Relaxed structures from a DFT study of the etch step CF4(g) → CF3 (near the surface, with no covalent bond to it) + F (on 1 Ga) (CF4 breaking its C-F bond) on bare GaP(110)

They can include metastable forms and reference structures, such as a clean host or a free molecule. Learned potentials proposed many of the starting structures, and made any amorphous part.

A slab (CF4Ga30P30), relaxed in r2SCAN+rVV10 with the first 24 atoms held:
65
Lattice="11.5331 0 0 0 10.8735 0 0 0 25" pbc="T T F"
P 1.923 1.507 6
P 5.767 1.509 6
P 9.61 1.507 6
P 1.922 6.945 6.001
P 5.767 6.945 6
P 9.611 6.945 6.001
Ga 0 0.376 6.609
Ga 3.845 0.375 6.609
Ga 7.688 0.375 6.609
Ga 0 5.812 6.609
Ga 3.845 5.813 6.609
Ga 7.689 5.813 6.609
Ga 1.923 2.694 8.055
Ga 5.767 2.695 8.055
Ga 9.611 2.694 8.055
P 0 4.058 8.123
P 3.844 4.06 8.124
P 7.689 4.06 8.124
Ga 1.922 8.131 8.055
Ga 5.767 8.131 8.055
Ga 9.611 8.131 8.055
P 0 9.496 8.125
P 3.844 9.496 8.125
P 7.689 9.496 8.125
Ga 0.001 0 10.048
Ga 3.845 0 10.049
Ga 7.688 0 10.049
P 1.922 1.38 10.046
P 5.766 1.38 10.044
P 9.611 1.379 10.046
Ga 0 5.439 10.046
Ga 3.843 5.441 10.045
Ga 7.69 5.442 10.044
P 1.922 6.82 10.048
P 5.767 6.82 10.047
P 9.612 6.821 10.047
Ga 1.92 2.692 12.036
Ga 5.768 2.699 12.029
Ga 9.612 2.693 12.035
P 0 4.058 11.967
P 3.841 4.056 11.961
P 7.692 4.058 11.96
Ga 1.925 8.133 12.041
Ga 5.766 8.131 12.039
Ga 9.611 8.133 12.039
P 0.001 9.496 11.972
P 3.846 9.498 11.973
P 7.688 9.497 11.975
Ga 0.002 0.376 13.489
Ga 3.849 0.374 13.497
Ga 7.687 0.379 13.491
Ga 0 5.809 13.486
Ga 3.84 5.802 13.482
Ga 7.693 5.803 13.482
P 1.924 1.511 14.094
P 5.769 1.525 14.083
P 9.613 1.51 14.094
P 1.922 6.94 14.095
P 5.766 6.926 14.086
P 9.61 6.942 14.094
F 4.034 9.607 15.74
F 6.13 9.683 16.3
C 4.897 9.579 16.764
F 4.753 8.442 17.411
F 4.639 10.595 17.567

A slab (CF4Ga30P30), relaxed in r2SCAN+rVV10 with the first 24 atoms held:
65
Lattice="11.5331 0 0 0 10.8735 0 0 0 25" pbc="T T F"
P 1.923 1.507 6
P 5.767 1.509 6
P 9.61 1.507 6
P 1.922 6.945 6.001
P 5.767 6.945 6
P 9.611 6.945 6.001
Ga 0 0.376 6.609
Ga 3.845 0.375 6.609
Ga 7.688 0.375 6.609
Ga 0 5.812 6.609
Ga 3.845 5.813 6.609
Ga 7.689 5.813 6.609
Ga 1.923 2.694 8.055
Ga 5.767 2.695 8.055
Ga 9.611 2.694 8.055
P 0 4.058 8.123
P 3.844 4.06 8.124
P 7.689 4.06 8.124
Ga 1.922 8.131 8.055
Ga 5.767 8.131 8.055
Ga 9.611 8.131 8.055
P 0 9.496 8.125
P 3.844 9.496 8.125
P 7.689 9.496 8.125
Ga 0.001 0 10.049
Ga 3.844 -0.001 10.049
Ga 7.688 0 10.048
P 1.923 1.38 10.044
P 5.767 1.379 10.046
P 9.61 1.379 10.045
Ga 3.846 5.441 10.045
Ga 7.688 5.44 10.047
Ga 11.531 5.441 10.043
P 1.922 6.819 10.047
P 5.767 6.821 10.048
P 9.61 6.821 10.047
Ga 1.922 2.701 12.027
Ga 5.769 2.692 12.036
Ga 9.609 2.693 12.033
P 3.848 4.056 11.961
P 7.689 4.058 11.967
P 11.529 4.056 11.958
Ga 1.922 8.13 12.04
Ga 5.764 8.133 12.041
Ga 9.612 8.133 12.039
P 0.001 9.497 11.976
P 3.842 9.498 11.974
P 7.688 9.496 11.972
Ga 0.002 0.381 13.49
Ga 3.841 0.375 13.497
Ga 7.688 0.375 13.49
Ga 3.848 5.802 13.482
Ga 7.688 5.809 13.486
Ga 11.527 5.801 13.48
P 1.921 1.528 14.081
P 5.766 1.511 14.095
P 9.61 1.511 14.094
P 1.92 6.923 14.086
P 5.766 6.94 14.095
P 9.611 6.941 14.094
F 3.618 9.589 15.724
F 1.519 9.704 16.269
C 2.749 9.602 16.744
F 2.877 8.485 17.428
F 3.014 10.639 17.516

A slab (CF4Ga30P30), relaxed in r2SCAN+rVV10 with the first 24 atoms held:
65
Lattice="11.5331 0 0 0 10.8735 0 0 0 25" pbc="T T F"
P 1.923 1.507 6
P 5.767 1.509 6
P 9.61 1.507 6
P 1.922 6.945 6.001
P 5.767 6.945 6
P 9.611 6.945 6.001
Ga 0 0.376 6.609
Ga 3.845 0.375 6.609
Ga 7.688 0.375 6.609
Ga 0 5.812 6.609
Ga 3.845 5.813 6.609
Ga 7.689 5.813 6.609
Ga 1.923 2.694 8.055
Ga 5.767 2.695 8.055
Ga 9.611 2.694 8.055
P 0 4.058 8.123
P 3.844 4.06 8.124
P 7.689 4.06 8.124
Ga 1.922 8.131 8.055
Ga 5.767 8.131 8.055
Ga 9.611 8.131 8.055
P 0 9.496 8.125
P 3.844 9.496 8.125
P 7.689 9.496 8.125
P 1.919 1.374 10.034
P 5.763 1.382 10.046
P 9.622 1.363 10.036
Ga 3.828 5.445 10.039
Ga 7.701 5.446 10.034
Ga 11.532 5.44 10.044
P 5.766 6.809 10.047
Ga 7.687 0.003 10.055
P 1.915 6.826 10.056
P 9.614 6.828 10.051
Ga 0.009 10.856 10.06
Ga 3.84 10.872 10.057
P 3.833 4.025 11.931
P 7.694 4.002 11.905
P 0.005 4.051 11.947
Ga 5.735 8.253 11.928
Ga 1.91 2.644 12.043
Ga 9.632 2.661 12.025
Ga 9.618 8.148 12.038
Ga 1.955 8.157 12.042
P 0.011 9.507 12.015
P 7.699 9.524 12.008
P 3.825 9.572 11.997
Ga 5.751 2.636 12.079
Ga 7.899 5.67 13.441
Ga 0.024 0.414 13.539
Ga 7.657 0.419 13.547
Ga 3.637 5.686 13.493
Ga 0.019 5.78 13.479
P 5.783 6.673 13.779
Ga 3.819 0.183 13.875
P 5.747 1.536 14.125
P 9.608 1.529 14.098
P 1.919 1.563 14.1
P 9.649 6.947 14.118
P 1.889 6.973 14.145
F 3.745 9.839 15.179
F 6.393 8.816 15.325
C 5.946 7.556 15.454
F 4.802 7.566 16.124
F 6.851 6.896 16.21
